[r²SCAN+U] orthorhombic Cu₃Mn₄O₁₂ in Immm: magnetization = 0.063 T, spin polarization ratio at the Fermi level = 67 %
[DFT (r2SCAN)] trigonal AcO₆PtPu in P3̄1c: magnetization = 0.25 T